An In atom (with a share of the trapped electrons; neighbours O at 2.09, 2.13 and 2.17 Å; nearest metal Ga at 2.73 Å; 1.41 Å from the defect) at an O vacancy (charge 0; the missing O was bonded to 2 In and 1 Ga; nearest metals In at 1.4 Å, Ga at 1.7 Å, In at 2.2 Å, Ga at 3.7 Å and Ga at 3.7 Å) in InGaZnO₄ (amorphous) was studied in LAK on r2SCAN geometries (remark: such values missed their lab check, which had only other elements; a learned potential made the glass), where its quadrupole coupling C_Q of ¹¹⁵In equals -208 MHz and its field-gradient asymmetry η equals 0.60.
Within DFT (r2SCAN), an In atom (with a share of the trapped electrons; neighbours O at 2.10, 2.11 and 2.16 Å; nearest metal Zn at 2.65 Å; 2.86 Å from the defect) at interstitial H (charge -1; as a hydroxyl; nearest metals In at 2.6 Å, In at 2.8 Å, Zn at 2.8 Å, In at 2.9 Å and Zn at 3.0 Å) in amorphous indium gallium zinc oxide with an atomic ratio of In:Ga:Zn = 4:2:3 (remark: such values missed their lab check, which had only other elements; a learned potential made the glass; it may ionize in a larger cell; metals trap two of the electrons, and in HSE06 such forms are almost never as stable as charge +1) is found to have a quadrupole coupling C_Q of ¹¹⁵In of -247 MHz and a field-gradient asymmetry η of 0.57.
Within LAK on r2SCAN geometries, an In atom (bonded to 6 O; 3.72 Å from the defect) at interstitial H (charge -1; as H on metal; nearest metals In at 1.9 Å, In at 1.9 Å, In at 2.5 Å, In at 2.8 Å and Zn at 3.3 Å) in amorphous In-Ga-Zn oxide (In:Ga:Zn = 5:1:3) (remark: such values missed their lab check, which had only other elements; a learned potential made the glass; usually not the lowest form at this charge) is found to have a quadrupole coupling C_Q of ¹¹⁵In of -96 MHz.
Within DFT (r2SCAN), an In atom (bonded to 6 O; 3.87 Å from the defect) at an O vacancy holding one H (charge -1; as H on metal; the missing O was bonded to 3 In and 1 Zn; nearest metals In at 1.7 Å, In at 2.0 Å, In at 2.3 Å, In at 3.5 Å and In at 3.9 Å) in amorphous In-Ga-Zn oxide (In:Ga:Zn = 10:1:1) (remark: such values missed their lab check, which had only other elements; a learned potential made the glass; it may ionize in a larger cell; metals trap two of the electrons, and in HSE06 such forms are almost never as stable as charge +1) is found to have a quadrupole coupling C_Q of ¹¹⁵In of -231 MHz and a field-gradient asymmetry η of 0.18.
Within DFT (r2SCAN), an In atom (bonded to 5 O and 1 H; to 5 O without the defect; 1.91 Å from the defect) at interstitial H (charge -1; as H on metal; nearest metals Zn at 1.7 Å, In at 1.9 Å, Zn at 2.5 Å, In at 2.9 Å and Zn at 3.2 Å) in amorphous indium gallium zinc oxide with an atomic ratio of In:Ga:Zn = 1:1:4 (remark: such values missed their lab check, which had only other elements; a learned potential made the glass; usually not the lowest form at this charge) is found to have a quadrupole coupling C_Q of ¹¹⁵In of 155 MHz and a field-gradient asymmetry η of 0.30.
An In atom (bonded to 6 O; 3.87 Å from the defect) at an O vacancy holding two H (charge +2; as one H on metal and a hydroxyl; the missing O was bonded to 1 Ga and 3 Zn; nearest metals Ga at 1.7 Å, Zn at 2.1 Å, Zn at 2.2 Å, Zn at 2.7 Å and Ga at 3.0 Å) in amorphous indium gallium zinc oxide with an atomic ratio of In:Ga:Zn = 1:3:2 was studied in HSE06 on r2SCAN geometries (remark: such values missed their lab check, which had only other elements; a learned potential made the glass; includes a lasting rearrangement of the glass), where its quadrupole coupling C_Q of ¹¹⁵In equals 279 MHz.
Within DFT (r2SCAN), an In atom (bonded to 5 O; to 6 O without the defect; 2.33 Å from the defect) at an O vacancy (charge 0; the missing O was bonded to 1 In and 2 Ga; nearest metals Ga at 1.5 Å, Ga at 1.6 Å, In at 2.3 Å, In at 3.5 Å and Ga at 3.6 Å) in non-crystalline In-Ga oxide of metal composition In:Ga = 1:1 (remark: such values missed their lab check, which had only other elements; a learned potential made the glass; includes a lasting rearrangement of the glass) is found to have a quadrupole coupling C_Q of ¹¹⁵In of 317 MHz and a field-gradient asymmetry η of 0.40.
Within LAK on r2SCAN geometries, an In atom (bonded to 6 O at 2.14 to 2.34 Å) in amorphous indium gallium zinc oxide with an atomic ratio of In:Ga:Zn = 5:1:6 (defect-free, quenched sample 3) (remark: such values missed their lab check, which had only other elements; a learned potential made the glass) is found to have a quadrupole coupling C_Q of ¹¹⁵In of -43 MHz.
Within HSE06 on r2SCAN geometries, an In atom (bonded to 5 O; to 4 O without the defect; 3.89 Å from the defect) at an O vacancy holding one H (charge -1; as H on metal; the missing O was bonded to 4 In; nearest metals In at 1.8 Å, In at 2.0 Å, In at 2.6 Å, In at 2.8 Å and In at 3.4 Å) in amorphous indium gallium zinc oxide with an atomic ratio of In:Ga:Zn = 4:1:1 (remark: such values missed their lab check, which had only other elements; a learned potential made the glass; it may ionize in a larger cell; metals trap two of the electrons, and in HSE06 such forms are almost never as stable as charge +1; the sign means little, as η is near 1) is found to have a quadrupole coupling C_Q of ¹¹⁵In of 184 MHz.
An In atom (bonded to 5 O; to 6 O without the defect; 3.65 Å from the defect) at interstitial H (charge -1; as a hydroxyl; nearest metals Zn at 2.6 Å, In at 2.7 Å, In at 2.7 Å, In at 2.8 Å and Zn at 3.0 Å) in amorphous indium gallium zinc oxide with an atomic ratio of In:Ga:Zn = 2:1:2 was studied in LAK on r2SCAN geometries (remark: such values missed their lab check, which had only other elements; a learned potential made the glass; metals trap two of the electrons, and in HSE06 such forms are almost never as stable as charge +1; includes a lasting rearrangement of the glass), where its quadrupole coupling C_Q of ¹¹⁵In equals 94 MHz.
An In atom (bonded to 6 O; 3.76 Å from the defect) at an O vacancy holding one H (charge -1; as H on metal; the missing O was bonded to 3 In and 1 Ga; nearest metals In at 1.7 Å, Ga at 2.2 Å, In at 2.2 Å, Ga at 2.5 Å and Ga at 3.5 Å) in non-crystalline In-Ga oxide of metal composition In:Ga = 2:1 was studied in DFT (r2SCAN) (remark: such values missed their lab check, which had only other elements; a learned potential made the glass; metals trap two of the electrons, and in HSE06 such forms are almost never as stable as charge +1), where its quadrupole coupling C_Q of ¹¹⁵In equals 64 MHz and its field-gradient asymmetry η equals 0.71.
Within DFT (r2SCAN), an In atom (bonded to 5 O; 3.22 Å from the defect) at an O vacancy holding one H (charge +1; as H on metal; the missing O was bonded to 3 In; nearest metals In at 2.0 Å, In at 2.2 Å, In at 2.5 Å, In at 3.2 Å and In at 3.7 Å) in In₂O₃ (amorphous) (remark: such values missed their lab check, which had only other elements; a learned potential made the glass) is found to have a quadrupole coupling C_Q of ¹¹⁵In of 292 MHz and a field-gradient asymmetry η of 0.42.